Computed values

a shorted capacitor of polar (Pca21) Hf0.5Zr0.5O2 (001) between Mo(110) electrodes (8 cation planes thick, ordered alloy, bcc Mo strained to fit the film, abrupt single-domain model, polarization counted from cubic fluorite, with 1/2 O added for each outermost cation at its top interface) was studied in r2SCAN+rVV10 (remark: not checked against measurements; such voltages were far off in lab checks, mostly with the wrong sign), where its Vbi at D = 0 (top electron barrier minus bottom) equals -0.04 V.
an MFM capacitor at 0 V (ferroelectric: tetragonal P4mm PbTiO3 (001), both electrodes: Pt (001)) (17 cation planes thick, ending in PbO, fcc Pt strained to fit the film, single domain, with Ba in place of all the outermost cations at its top interface) was studied in r2SCAN+rVV10 (remark: not checked against measurements; carriers spilled into the film in r2SCAN+rVV10, so barriers and fields reflect a pinned band edge, not the interface; an interface reacted; such voltages were far off in lab checks, mostly with the wrong sign), where its Vbi at D = 0 (top electron barrier minus bottom) equals -0.40 V.
Within RPBE on r2SCAN+rVV10 geometries, a SrRuO3/t-PbTiO3 (P4mm)/SrRuO3 (001) junction with RuO2-terminated electrodes at zero bias (short circuit) (17 cation planes thick, ending in PbO, cubic perovskite SrRuO3 strained to fit the film, abrupt single-domain model, with Ba in place of all the outermost cations at its top interface) (remark: not checked against measurements; carriers spilled into the film in r2SCAN+rVV10, so barriers and fields reflect a pinned band edge, not the interface; sensitive to spin; a band edge is near the Fermi level in r2SCAN+rVV10, so carriers may spill into the film; such voltages were far off in lab checks, mostly with the wrong sign) is found to have a Vbi at D = 0 (top electron barrier minus bottom) of -0.05 V.
Within r2SCAN+rVV10, a shorted capacitor of polar (Pca21) Hf0.5Zr0.5O2 (001) between W(110) electrodes (8 cation planes thick, ordered alloy, bcc W strained to fit the film, abrupt single-domain model, polarization counted from cubic fluorite, with 1/2 H added for each outermost cation at its top interface) (remark: not checked against measurements; such voltages were far off in lab checks, mostly with the wrong sign) is found to have a Vbi at D = 0 (top electron barrier minus bottom) of 0.04 V.